DFT results

r²SCAN predicts that La2Cu5Au in Amm2 has a formation energy of -0.20 eV per atom.
LDA gives lanthanum yttrium oxide in R-3, rhombohedral a formation energy of -3.79 eV per atom.
SevenNet-l3i5+D3(BJ) (machine-learned potential) predicts that Sb2Te5 in C2/m has a formation energy of 0.00 eV per atom.
PET-OMat-S (machine-learned potential) gives Nb₃CoBi in P2₁/m, monoclinic a formation energy of 0.08 eV per atom.
PBEsol predicts that Cd₂HgS₂Te in Imm2, orthorhombic has a formation energy of -0.42 eV per atom.
MS0 gives NiCuAl₄ in P-3m1, trigonal (remark: doubtful: it includes the strain energy of another functional's geometry) a formation energy of -0.22 eV per atom.
mBEEF predicts that NiCu₂ in P-3m1, trigonal (remark: doubtful: it includes the strain energy of another functional's geometry) has a formation energy of 0.03 eV per atom.
HSE06 gives CaCo4In6 in I-42m (remark: doubtful: it includes the strain energy of another functional's geometry) a formation energy of -0.14 eV per atom.
HSE06 gives YPtPdIn in F-43m, cubic (remark: doubtful: it includes the strain energy of another functional's geometry) a formation energy of -1.07 eV per atom.
BLYP predicts that Hf₂ZrCu₅ in I4/mmm, tetragonal (remark: doubtful: it includes the strain energy of another functional's geometry) has a formation energy of -0.12 eV per atom.
PBEsol gives Zr6SiSb2 in P-62m a formation energy of -0.79 eV per atom.
HSE06 gives ordered In₀.₇₅Ga₀.₂₅As in Pm-3m, cubic a formation energy of -0.06 eV per atom.
rMS-RPBEl gives SrZnGa₂Sn in Imm2, orthorhombic (remark: doubtful: it includes the strain energy of another functional's geometry) a formation energy of -0.38 eV per atom.
PBEsol gives NiPd₃Cu₈Si₄ in Immm, orthorhombic a formation energy of -0.26 eV per atom.
LDA predicts that Ti₄Nb₄Ir in I4/mmm, tetragonal (remark: doubtful: it includes the strain energy of another functional's geometry) has a formation energy of -0.22 eV per atom.
MACE-MPA-0 (machine-learned potential) predicts that TaNb11 in Immm (remark: doubtful: it relaxed to a cell whose proportions differ from the given one's by over 8%) has a formation energy of 0.00 eV per atom.